DFT results

With GGA-PBEsol, we obtain for a monoclinic ZrSc3N3(201) slab (Cm) a γ_surf of 1.9 J m-2.
Calculations on CsSnSb (P3m1) (temperature: 600, bands: hse06, carriers: holes, doping: 19) with strained cells' stresses (r²SCAN) yield a longitudinal modulus used as AMSET input of 39 GPa.